When WO₃ [P4/nmm] is calculated with DFT-PBE, the calculated E_gap is 0.6 eV. In experiments on WO3 (monoclinic, P21/c), the band gap is 2.8 eV.

When Pd2Ru2GeSi [P-6m2] is calculated with DFT (LDA), the mean atomic volume is 13 Å3/atom.

When ordered W₀.₅Mo₀.₅N [P-3m1] (+3.6% biaxial strain in the (0001) plane, other dimensions held) is calculated with DFT-PBE, the density of states within about 0.2 eV of the Fermi energy is 0.470 states/eV per atom and the mean carrier speed at the Fermi energy is 6.832 10⁵ m/s.

We ran RPBE on CoNi₂Si₆ [P-3m1] (remark: doubtful: it includes the strain energy of another functional's geometry) and found that its formation energy is -0.3 eV/atom.

When FeNbAs2Cl2 [P-6m2] (+1% biaxial strain in the (0001) plane) is calculated with PBE+D3(BJ), the magnetic moment per atom is 0.1 μ_B/atom.

When Nb₂WTiO₈ [Pm] (+1.6% biaxial strain in the (001) plane, other dimensions held) is calculated with MACE-MPA-0 (machine-learned potential), the strain energy per atom is 5.836 meV per atom and the average of the two in-plane principal stresses (tension taken as positive) is 4.534 GPa.

We ran PET-OMat-S (machine-learned potential) on NbMo₃N₄ [P-6m2] (+1% biaxial strain in the (0001) plane) and found that its mean atomic volume is 10 Å3/atom.

When ordered HgS₀.₂Se₀.₆Te₀.₂ [Imm2] is calculated with Stillinger-Weber (force field), the shear modulus (VRH average) is 17.76 GPa, the polycrystalline Young's modulus (Hill) is 47.76 GPa, the Poisson's ratio (Voigt–Reuss–Hill average) is 0.345, the polycrystalline longitudinal sound velocity is 3.034 km s⁻¹, the shear sound speed (polycrystalline) is 1.476 km s⁻¹ and the elastic Debye temperature θ_D is 161.6 K.

We ran SevenNet-l3i5 (machine-learned potential) on YSc4AlN6 [C2] and found that its formation energy is -1.7 eV/atom.

When TiMo [Cmmm] (-0.8% uniaxial strain along [010]) is calculated with DFT-PBE, the lattice parameter a is 3.184 Å, the unit cell dimension b is 4.629 Å, the c lattice constant is 4.318 Å, the crystal density is 7.504 g/cm³, the mean nearest-neighbour (NN) spacing is 2.682 Å and the shortest center-to-vertex distance in the Mo coordination polyhedron is 2.682 Å.

We ran DFT (LDA) on orthorhombic SnSe [Pnma] and found that its shear modulus (VRH average) is 22.41 GPa, its polycrystalline Young's modulus (Hill) is 56.17 GPa and its Poisson's ratio (Voigt–Reuss–Hill average) is 0.253. When SnSe (Pnma) is measured, the shear modulus is 16 GPa (α), the Young's modulus is 39 GPa (α) and the Poisson's ratio is 0.37 (ultrasonic pulse echo).

We ran revPBE on AlNbO4 [P-4m2] and found that its calculated minimum direct energy gap is 2.200 eV.